{"formula": "LuLiC2O6", "sg": "R-3, #148", "case": "zinc substituting for lithium (Zn_Li), 1 out of 4", "xc": "vdW-DF-C09", "remark": "doubtful", "net spin magnetic moment per cell [μB]": 0.358, "largest local magnetic moment (spin contribution) [μB]": 0.032}
{"formula": "Bi2In2Sb2Te9", "sg": "C2/m", "xc": "rVV10", "lowest ω_opt(Γ) (< 0 if imaginary) [cm⁻¹]": 27.47}